crystal & case & theory & remark & soft-mode frequency (E ∥ a) [cm-1] & soft-mode wavenumber along b [cm-1] & soft-mode wavenumber along c [cm-1] & relative weight of the soft mode in the phonon part of the permittivity (E ∥ a) & relative contribution of the soft mode to the lattice dielectric constant along b & soft-mode share of the c-axis lattice permittivity \\
\hline
perovskite BaTiO3 with 4 Pb for Ba in 8 formula units & one quasi-random cell, stress-free, space group P42mc, pseudocubic axes a ≤ b ≤ c & GGA-PBEsol & the same calculation in r2SCAN+rVV10 missed its lab check; the cell is polar, so this may be a frozen ferroelectric's response & 82 & 82 & 82 & 0.14 & 0.14 & 0.11 \\
perovskite SrZrO3 with 2 Ta for Zr and 1 Sr vacancy in 8 formula units & lowest arrangement found, stress-free, space group P1, pseudocubic axes a ≤ b ≤ c & r2SCAN+rVV10 & this method missed its lab check; the cell is polar, so this may be a frozen ferroelectric's response & 209 & 219 & 212 & 0.18 & 0.12 & 0.10 \\
perovskite (CaTiO$_3$)_8 containing 1 Ca-site Na and 1 Ti-site Nb & one SQS supercell relaxed to zero stress, P1 symmetry, pseudocubic a ≤ b ≤ c & GGA-PBEsol & the same calculation in r2SCAN+rVV10 missed its lab check; the perovskite cell's tilts and polarity may come from its cation order; the cell is polar, so this may be a frozen ferroelectric's response & 67 & 59 & 101 & 0.13 & 0.74 & 0.10 \\
SrO:Be (rock salt, 4 Be_Sr in 16 f.u.) & one SQS supercell relaxed to zero stress, P1 symmetry, pseudocubic a ≤ b ≤ c & r2SCAN+rVV10 & this method missed its lab check & 243 & 205 & 175 & 0.11 & 0.08 & 0.11 \\
Ruddlesden-Popper phase Ca$_5$Zr$_4$O$_{13}$ & sp. gr. Cmc21, zero external stress, indexed on the ideal Ruddlesden-Popper cell, b ≥ a & LDA & the same calculation in r2SCAN+rVV10 missed its lab check & 209 & 209 & 98 & 0.11 & 0.11 & 0.29 \\
MgO:Zn (rock salt, 1 Zn_Mg in 16 f.u.) & stress-free, space group Im-3m, pseudocubic axes a ≤ b ≤ c & GGA-PBEsol & the same calculation in r2SCAN+rVV10 missed its lab check & 380 & 380 & 380 & 0.41 & 0.41 & 0.41 \\
perovskite-type LaLuO$_3$ & biaxially strained (110) film, ε = -2%, Pnma structure, pseudocubic axes a$_{pc}$ ≤ b$_{pc}$ & r2SCAN+rVV10 & this method missed its lab check; r2SCAN+rVV10 missed a lab check of how strain shifts anatase's soft mode & 137 & 137 & 94 & 0.16 & 0.16 & 0.21 \\
halite-structure MgO with 1 Sc on the Mg sublattice and 1 N on the O sublattice, 16 formula units per cell & most favorable arrangement found, cell and ions relaxed, space group I4mm, referred to pseudo-cubic axes a ≤ b ≤ c & r2SCAN+rVV10 & this method missed its lab check & 395 & 395 & 370 & 0.52 & 0.52 & 0.28 \\
16-formula-unit anatase TiO$_2$ cell containing 1 La_Ti and 1 Cl_O & lowest in energy of the arrangements tried, cell shape and volume relaxed, space group P1, parent anatase cell axes with a ≤ b & LDA & the same calculation in r2SCAN+rVV10 missed its lab check; the cell is polar, so this may be a frozen ferroelectric's response & 254 & 289 & 300 & 0.22 & 0.11 & 0.20 \\
rutile cell of 16 TiO$_2$ formula units in which 1 Y and 1 P occupy Ti sites & space group P1, lowest-energy configuration sampled, fully relaxed at zero pressure, a ≤ b in the parent rutile frame & GGA-PBEsol & the same calculation in r2SCAN+rVV10 missed its lab check; the rutile cell can't hold a distortion that may lower it; the cell is polar, so this may be a frozen ferroelectric's response; undoped rutile TiO2 comes out much too soft & 56 & 50 & 50 & 0.47 & 0.11 & 0.67 \\
MgO/ZnO superlattice (rock salt, (110) orientation) & 1 cation planes alternating with 1, at zero stress, P4/mmm space group, pseudo-cubic axes ordered a ≤ b & LDA & the same calculation in r2SCAN+rVV10 missed its lab check & 189 & 189 & 259 & 0.19 & 0.19 & 0.52 \\
rutile TiO2 with 4 P for Ti and 1 Ti vacancy in 12 formula units & lowest arrangement found, stress-free, space group C2, the ideal rutile cell's axes a ≤ b & r2SCAN+rVV10 & this method missed its lab check; the rutile cell is partly reconstructed; undoped rutile TiO2 comes out much too soft & 200 & 312 & 203 & 0.15 & 0.24 & 0.14 \\